Simulation summary

substitutional B impurity at a lattice site 1.2 Å beneath the (110) surface of Rh, optimized geometry has B off its nominal site | rev-vdW-DF2 (remark: this method missed its lab check on pure metals) | substitution energy (B taken from gaseous BH3 minus 3/2 H2, Rh returned to solid Rh): -0.98 eV | segregation energy (from the like site 5.2 Å deep, negative if this site is favored): -0.90 eV
Si-terminated C54 TiSi₂(111) slab with Pt substituted at one Si site 4.4 Å below the surface, c > b > a cell setting | rev-vdW-DF2 (remark: this method missed its lab check on pure metals; the clean surface is partly reconstructed) | substitution energy (Pt taken from solid Pt, Si returned to solid Si): 0.32 eV